Computed values

compound & space group & system & experiment & theory & result \\
\hline
MnMg₃O₄ & I4/mmm & - & - & r2SCAN+U & D_calc 4.06 g cm⁻³; formation energy ΔEcp relative to the most competing phases 24 meV atom⁻¹ \\
ReCa₃N₃ & P6₃/m & - & - & r²SCAN & D_calc 4.84 g cm⁻³; formation energy ΔEcp relative to the most competing phases 70 meV atom⁻¹; energy of cohesion 4.95 eV/atom; DOS at the Fermi level 0.31 per eV per atom \\
Mg₅GdSr₅NaO₁₂ & P2₁/m & - & - & r²SCAN & D_calc 4.87 g cm⁻³; formation energy ΔEcp relative to the most competing phases 106 meV atom⁻¹; energy of cohesion 5.23 eV/atom \\
AlVFe₂ & R3m & - & - & r²SCAN & D_calc 6.94 g cm⁻³; formation energy ΔEcp relative to the most competing phases 35 meV atom⁻¹; energy of cohesion 4.63 eV/atom \\
Ti₂HfB₆ & R3̄m & - & - & r²SCAN & D_calc 6.94 g cm⁻³; energy of cohesion 6.95 eV/atom; DOS at the Fermi level 0.115 per eV per atom \\
ZrSiSb & I4/mmm & - & - & r²SCAN & D_calc 6.54 g cm⁻³; formation energy ΔEcp relative to the most competing phases 70 meV atom⁻¹; energy of cohesion 4.89 eV/atom; DOS at the Fermi level 0.38 per eV per atom \\
Cu₃Li₂F₈ & P4₃32 & - & - & r2SCAN+U & D_calc 3.86 g cm⁻³; formation energy ΔEcp relative to the most competing phases 70 meV atom⁻¹ \\
NiCo4Te10 & C2/m & - & - & r²SCAN & D_calc 7.44 g cm⁻³; formation energy ΔEcp relative to the most competing phases 10 meV atom⁻¹; energy of cohesion 3.26 eV/atom; DOS at the Fermi level 0.39 per eV per atom \\
SnAuPt₄CoCa & P4/mmm & - & - & r²SCAN & D_calc 14.78 g cm⁻³; energy of cohesion 4.97 eV/atom; DOS at the Fermi level 0.44 per eV per atom \\
PbCd₁₅Ge₈Si₈P₃₂ & P2 & - & - & r2SCANh & D_calc 4.37 g cm⁻³ \\
Sn₅Pt₈Th₁₀ & Fmm2 & - & - & r²SCAN & D_calc 12.89 g cm⁻³; formation energy ΔEcp relative to the most competing phases 122 meV atom⁻¹; energy of cohesion 6.30 eV/atom; DOS at the Fermi level 0.67 per eV per atom \\
Ni2IrPt5Si8H & Cm & no spin & - & r²SCAN & D_calc 10.85 g cm⁻³; DOS at the Fermi level 0.243 per eV per atom \\
Al₃CuTaHf & R3m & - & - & r²SCAN & D_calc 8.94 g cm⁻³; formation energy ΔEcp relative to the most competing phases 5 meV atom⁻¹; energy of cohesion 5.29 eV/atom; DOS at the Fermi level 0.40 per eV per atom \\
MgYSiO₄F & C2/c & - & - & r²SCAN & D_calc 4.16 g cm⁻³; formation energy ΔEcp relative to the most competing phases 5 meV atom⁻¹; energy of cohesion 6.36 eV/atom \\
Ni₆MnGe₆ & P6/mmm & - & - & r²SCAN & D_calc 8.30 g cm⁻³; formation energy ΔEcp relative to the most competing phases 69 meV atom⁻¹; energy of cohesion 4.40 eV/atom; DOS at the Fermi level 0.29 per eV per atom \\
NbTiAlO₆ & I4 & - & - & PBEsol & D_calc 3.82 g cm⁻³; formation energy ΔEcp relative to the most competing phases 100 meV atom⁻¹ \\
Ca₂LaZn₂Si₂O₁₂As & I4₁/acd & - & - & r²SCAN & D_calc 4.75 g cm⁻³; formation energy ΔEcp relative to the most competing phases 56 meV atom⁻¹; energy of cohesion 5.56 eV/atom \\
W7Rh2Ga & P4/mmm & - & - & r²SCAN & D_calc 16.94 g cm⁻³; formation energy ΔEcp relative to the most competing phases 122 meV atom⁻¹; energy of cohesion 7.01 eV/atom; DOS at the Fermi level 0.53 per eV per atom \\
B2 RhMg & - & - & - & r²SCAN & D_calc 7.16 g cm⁻³; energy of cohesion 4.04 eV/atom; DOS at the Fermi level 0.449 per eV per atom \\
CsC7Bi3 & Pc & - & - & r2SCAN+rVV10 & D_calc 5.96 g cm⁻³; formation energy ΔEcp relative to the most competing phases 44 meV atom⁻¹; energy of cohesion 5.73 eV/atom; DOS at the Fermi level 0.19 per eV per atom \\
SnAl₁₆In₁₄TcSb₃₂ & P4̄2m & - & - & r2SCAN+rVV10 & D_calc 5.06 g cm⁻³; formation energy ΔEcp relative to the most competing phases 61 meV atom⁻¹; energy of cohesion 3.23 eV/atom \\
IrCo₃Ge₃Sb₆Se₃ & R3̄ & - & - & r2SCAN+rVV10 & D_calc 7.61 g cm⁻³; formation energy ΔEcp relative to the most competing phases 54 meV atom⁻¹; energy of cohesion 3.98 eV/atom \\
GaTeI & P21/c & - & GaTeI (phase not stated): density 4.75 g/cm³ & r²SCAN & D_calc 4.82 g cm⁻³; formation energy ΔEcp relative to the most competing phases -34 meV atom⁻¹; energy of cohesion 2.64 eV/atom \\
ReCuAgCl₆ & R3 & - & - & r2SCAN+rVV10 & D_calc 4.75 g cm⁻³; formation energy ΔEcp relative to the most competing phases 37 meV atom⁻¹; energy of cohesion 3.36 eV/atom \\
MoTe₂ & P6̄2c & - & MoTe2 (hexagonal, P63/mmc): density 7.7 g/cm³ (298 K) & r2SCAN+D4 & D_calc 7.16 g cm⁻³; formation energy ΔEcp relative to the most competing phases 17 meV atom⁻¹ \\
damiaoite (In₂Pt) & - & - & density 10.94 g/cm³ (damiaoite) & r²SCAN & D_calc 10.74 g cm⁻³; formation energy ΔEcp relative to the most competing phases -50 meV atom⁻¹; energy of cohesion 4.10 eV/atom; DOS at the Fermi level 0.37 per eV per atom \\
Be₂SiS₂Cl₄ & Ibam & - & - & r²SCAN & D_calc 1.87 g cm⁻³; formation energy ΔEcp relative to the most competing phases 13 meV atom⁻¹; energy of cohesion 3.94 eV/atom \\
SnZr₄C₃ & P6₃/mmc & - & - & PBEsol & D_calc 7.11 g cm⁻³; formation energy ΔEcp relative to the most competing phases 0 meV atom⁻¹; DOS at the Fermi level 0.30 per eV per atom \\
MoLaN₃ & C2/c & - & - & r²SCAN & D_calc 5.63 g cm⁻³; formation energy ΔEcp relative to the most competing phases -10 meV atom⁻¹; energy of cohesion 5.89 eV/atom \\
LaAg5In & Pnma & - & - & r²SCAN & D_calc 9.00 g cm⁻³; formation energy ΔEcp relative to the most competing phases 3 meV atom⁻¹; energy of cohesion 3.20 eV/atom; DOS at the Fermi level 0.50 per eV per atom \\
PrOI & P4/nmm & - & - & r²SCAN & D_calc 5.79 g cm⁻³; formation energy ΔEcp relative to the most competing phases -154 meV atom⁻¹ \\
Sc₄N₃H₃ & C2/m & - & - & r²SCAN & D_calc 3.40 g cm⁻³; formation energy ΔEcp relative to the most competing phases 165 meV atom⁻¹; energy of cohesion 5.13 eV/atom \\